{"formula": "B33 HfPt", "sg": "Cmcm", "xc": "r2SCAN meta-GGA", "density [g/cm³]": 16.63, "energy above competing phases [meV/atom]": -139, "cohesive energy [eV/atom]": 7.24, "states at Fermi level [per eV per atom]": 0.40}
{"formula": "H4 Mg1 Mo1 Nb2", "sg": "P4/mmm, no. 123", "xc": "DFT (PBEsol)", "logarithmic mean energy of the phonons that couple [meV]": 33.9, "London penetration depth without defects [nm]": 60, "coherence length without defects [nm]": 283, "spread of the superconducting gap over the Fermi surface [%]": 92, "product of λ and the phonons' mean square energy [meV²]": 2381}
{"formula": "Sc2MoO6", "sg": "P321", "xc": "r²SCAN+U", "formation energy [eV per atom]": -3.0}
{"formula": "Cs2 Pd1 S2", "sg": "Immm, no. 71", "xc": "r²SCAN+rVV10", "volume [Å³ per atom]": 29}
{"formula": "Nd2 Sb1 Te3", "sg": "P4mm, no. 99", "xc": "r²SCAN+rVV10", "density [g/cm³]": 7.28, "energy above competing phases [meV/atom]": -4, "states at Fermi level [per eV per atom]": 0.14}
{"formula": "Ge1 Hg2 Se4", "sg": "I4̄, no. 82", "xc": "r²SCAN+rVV10", "density [g/cm³]": 7.09, "energy above competing phases [meV/atom]": -13, "cohesive energy [eV/atom]": 2.62, "observed": "density = 7.09 g/cm³ (tetragonal, low-temperature modification, direct experimental density, not X-ray)"}
{"formula": "B3 Cl1 Nb2", "sg": "Cmcm, no. 63", "xc": "r²SCAN+rVV10", "density [g/cm³]": 5.68, "energy above competing phases [meV/atom]": 56, "cohesive energy [eV/atom]": 6.56, "states at Fermi level [per eV per atom]": 0.29}
{"formula": "Cu2ZrOI4", "sg": "Immm", "xc": "r²SCAN+rVV10", "net magnetic moment [μB per atom]": 0.0}
{"formula": "Cs2P2S6", "sg": "Immm", "xc": "r²SCAN+rVV10", "formation energy [eV per atom]": -0.9}
{"formula": "Br1 Ce1 N1", "sg": "P4/nmm, no. 129", "xc": "r²SCAN+rVV10", "lowest optical vibration at Γ [cm⁻¹]": 83, "highest vibration at Γ, with the longitudinal shift [cm⁻¹]": 601, "least principal static permittivity": 9.41}
{"formula": "Ruddlesden–Popper Ba₃Sn₂O₇", "xc": "r2SCAN meta-GGA", "net magnetic moment [μB per atom]": 0.0}
{"formula": "Ti5ZnSb3", "sg": "P63/mcm", "xc": "r2SCAN meta-GGA", "density [g/cm³]": 6.99, "energy above competing phases [meV/atom]": -46, "cohesive energy [eV/atom]": 4.19, "states at Fermi level [per eV per atom]": 0.46}
{"formula": "BaCd", "sg": "Pm-3m", "xc": "r2SCAN meta-GGA", "density [g/cm³]": 5.45, "energy above competing phases [meV/atom]": -27, "cohesive energy [eV/atom]": 1.90, "states at Fermi level [per eV per atom]": 0.71}
{"formula": "CaRhH2", "sg": "P4/mmm", "xc": "DFT (PBEsol)", "product of λ and the phonons' mean square energy [meV²]": 1062, "logarithmic mean energy of the phonons that couple [meV]": 35.4}
{"formula": "ordered BaSe₀.₅S₁.₅", "sg": "P1, no. 1", "xc": "r²SCAN+rVV10", "density [g/cm³]": 4.12, "energy above competing phases [meV/atom]": 25, "cohesive energy [eV/atom]": 4.40}
{"formula": "H3 Li3 O2", "sg": "P2₁/m, no. 11", "xc": "r²SCAN+D4", "holes' least distance to the next band, among the states near their edge [eV]": 1.02, "hole mass in the lightest direction [mₑ]": 5.22, "hole mass in the heaviest direction [mₑ]": 10.05, "holes' distance to the next band at their edge [eV]": 1.13, "ratio of the heaviest to the lightest hole mass within the layers": 1.3, "hole mass in the lightest direction within the layers [mₑ]": 5.23}